Computed values

1. LaO6ScY2 (Cm, #8), (010) slab, film 7.4 angstroms in thickness: DFT-r2SCAN specific surface energy 1.1 J/m^2
2. hcp Au, (11-20) slab, film 8.5 angstroms in thickness: DFT-r2SCAN (remark: doubtful) specific surface energy 0.9 J/m^2; vs observed: Au (Fm-3m): mean surface energy = 1.41 J/m² (at melting point, in vacuum, zero creep)
3. CaGePt2Si (P4/nmm, #129), (100) slab, film 6.4 angstroms in thickness: DFT-PBEsol specific surface energy 1.1 J/m^2
4. RuPt8 (I4/mmm), (110) surface, 11.7 Å film: DFT-r2SCAN specific surface energy 1.9 J/m^2
5. Ga2NSc6 (Fm-3m, #225), (111) slab, film 15.0 angstroms in thickness: PET-MAD-S 1.6 (machine-learned potential) specific surface energy 1.4 J/m^2
6. HoMgSn (I4/mmm, #139), (100) slab, film 4.4 angstroms in thickness: DFT-PBEsol specific surface energy 1.0 J/m^2
7. Fe2IrZr3 (P4/mmm, #123), (110) slab, film 6.8 angstroms in thickness: PET-OMat-S (machine-learned potential) specific surface energy 1.7 J/m^2
8. Hf6InN (R-3), (11-20) surface, 4.2 Å film: optB88-vdW (remark: doubtful: it includes the strain energy of another functional's geometry) specific surface energy 2.0 J/m^2
9. TiPdNiSn (F-43m), (110) surface, 11.0 Å film: r²SCAN+rVV10 specific surface energy 1.7 J/m^2
10. AsNiPZr2 (P63/mmc, #194), (11-20) slab, film 5.7 angstroms in thickness: DFT-HSE06 (remark: doubtful: it includes the strain energy of another functional's geometry) specific surface energy 1.9 J/m^2
11. Ba3Sr (C2/m), (100) surface, 6.1 Å film: r²SCAN+D3(BJ)+SOC (remark: doubtful: it includes the strain energy of another functional's geometry) specific surface energy 0.3 J/m^2
12. Mn4Si2Y (Cmmm, #65), (100) slab, film 9.6 angstroms in thickness: DFT-PBEsol specific surface energy 2.7 J/m^2